Computed values

With DFT-HSE06, we obtain for B on Si's site next to N on O's site in alpha-quartz SiO2 (P3221) (charge -1, spin 1/2, about C1 symmetry, nucleus: O with 2 Si at 1.60 to 1.63 Å, 2.73 Å from the atom with the most spin, the higher in isotropic coupling's size of 2 such) a p-orbital spin population in the atom's PAW sphere of 0.022 electrons.
With HSE06-D3(BJ)//r²SCAN+rVV10, we obtain for the ligand transfer F* + Si(CH3)4 → CH3* + SiF(CH3)3, which hands CH3 to a top La atom (originally bonded to 9 F) on (0001) LaF3 (cell area 1.33 nm²) (remark: not checked against measurements) a binding energy of the reactant on the surface before reaction (negative if bound) of -0.60 eV.
With ωB97M(2) with measured sublimation enthalpies and rev-vdW-DF2's formation energy of the solid, we obtain for the reaction Co(CH2CHCH2)(CO)3(g) + SiH3CH3(g) → CoSi(s) + C2H4(g) + C2H2(g) + 3 CO(g) + 5/2 H2(g) (remark: the same calculation in ωB97M-V missed its lab check) an enthalpy change of the reaction at 298 K of 5.37 eV.
With DFT-r2SCAN, we obtain for oxygen vacancy containing a single hydrogen atom, low-density amorphous InGaZnO4, 4.75 g/cc (q = 0, H–Ga = 1.66 Å, H–In = 1.98 Å, nearest O at 2.77 Å from H) (remark: a learned potential made the glass) a net atomic charge of H from Bader analysis of -0.47 e.
Calculations on boron on the silicon site in zircon-type HfSiO4 (charge +1, spin 1, about C2v symmetry, nucleus: O with 1 Si at 1.63 Å and 2 Hf at 2.07 to 2.39 Å, 2.82 Å from the atom with the most spin, mean of 2 alike) with r²SCAN on HSE06 geometries (remark: a lower, rearranged state exists) yield a Voronoi spin population of the atom of 0.050 electrons.
With DFT-r2SCAN, we obtain for LuNi2Al3 (P6/mmm) (relaxed using the r2SCAN functional) an average carrier speed at the Fermi level of 5.89 ×10⁵ m/s.
Calculations on a substitutional magnesium impurity in c-Si (N↑ − N↓ equivalent to 3 μB at q = +1 and 2 μB at q = 0) with DFT-HSE06 (remark: the spin is unsure) yield a mass-weighted atomic displacement between the relaxed +1 and 0 charge states of 1.31 amu^½ Å and a maximum displacement of any atom between the q = +1 and q = 0 geometries of 0.12 Å.
Calculations on cyclo[CH(SiI2)CHCHCHCH] adsorbed on Si-terminated ZrSi2(021) (axes c < a < b) with rev-vdW-DF2 (remark: some starts fell apart, so it may be short-lived) yield a q_ads (Bader) of -1.22 e, a ΔΦ (after minus before adsorption) at one adsorbate per 0.92 nm² of -0.53 eV and a highest unscaled harmonic adsorbate frequency ω_max of 3121 cm^-1.
With r²SCAN+rVV10, we obtain for the reaction BH3(g) → BH2* + H* (dissociative adsorption) at the two atoms of one dimer (bare Si and bare Si) on clean Si(001)-(2×1) with a subsurface Ge atom under the reaction site (surface supercell of 2.36 nm²) a ZPE shift of the forward reaction barrier, from the adsorbed state of -0.04 eV, a zero-point energy correction to the transition-state energy relative to the separated reactants of 0.06 eV, a ΔZPE_ads before reaction of 0.10 eV and a ZPE contribution to the overall reaction energy, from the separated reactants to the product of 0.07 eV.
Calculations on the decomposition of adsorbed CH2C(CH)N to adsorbed CH2C(C)N and adsorbed H on the silicon-terminated (10-11) face of hexagonal MoSi2 with optB88-vdW//rev-vdW-DF2 (remark: the same calculation in rev-vdW-DF2 missed its lab check; the surface itself rearranges; the barrier may be far too high, as the path may not begin at the reactant's lowest pose) yield an activation barrier relative to the adsorbed reactant of 0.97 eV.
Calculations on titanium on the aluminum site in Y3Al5O12 garnet (Wyckoff 16a site, 6-fold coordinated by O, mean neighbour distance 1.92 Å) with DFT-HSE06 (remark: this method missed its lab check) yield a max. stable charge state q of 1 e.
With r²SCAN+rVV10, we obtain for the reaction N-H* + Ir(acac)3 → N-Ir(acac)2* + Hacac (first ligand exchange) on β-Si3N4(0001) with 6.0 NH2 and 6.0 NH per nm² (1.50 nm² cell) (remark: not checked against measurements; a structure isn't fully relaxed) a pre-reaction adsorption energy, negative when bound of -0.94 eV, an E(separated products) − E(separated reactants) of 1.02 eV, an E_rxn at the most stable site found (separated products vs. separated reactants) of 0.91 eV and a ΔE_rxn from the separated reactants to the adsorbed products, prior to desorption of 0.10 eV.
With r²SCAN+rVV10, we obtain for a freestanding (110)-oriented cubic Fm-3m HfO2 thin film with a thickness of 8 cation layers (zero adsorbate coverage) (remark: not checked against measurements; the film left that phase as it relaxed, and what it became depends on the search) a mean d(M–O_3c) at the surface of 2.13 Å and an average Bader charge of surface O_3c of -1.31 e.
With ωB97M-V//ωB97X-D3(BJ), we obtain for gaseous HfMeF3 (name: trifluoro(methyl)hafnium) an E(cation, optimized) − E(cation, neutral geometry) of -0.92 eV.
Calculations on thermal atomic layer deposition of iridium on Ir(211) from Ir(MeCp)(chd) with NH3 as the co-reactant (doses: 10 Pa for 2 s then 100 Pa for 10 s, with 5 s purges, chd: 1,3-cyclohexadiene) with a mean-field microkinetic model on r²SCAN+rVV10//rev-vdW-DF2 (worse than guessing on published processes) (remark: this model missed its lab check; every site acts as a step edge in the model; the precursor already loosens a ligand as it lands; the model has no sink for the precursor's carbon, so any that stays limits growth; no sign that the precursor is stable; near this end, growth that counts as self-limited may still rise with the dose) yield an upper temperature limit of the ALD window (scanned from 50 to 400 °C) of 400 °C.
With rev-vdW-DF2, we obtain for an ordered monolayer of the phosphonic acid C18H39O3P (R-PO(OH)2 → RPO3H* + ½ H2, R = octadecyl) on pristine (110) facet of Ta (3.72 molecules/nm², 2 per cell) (remark: not checked against measurements) a ΔE_rxn per molecule (vs uncoated surface + gas, negative if favourable) of -4.58 eV, an area-normalized reaction energy with respect to the uncoated substrate and the vapor (negative values favorable) of -17.1 eV/nm² and a bare-surface work function Φ_0 of 4.98 eV.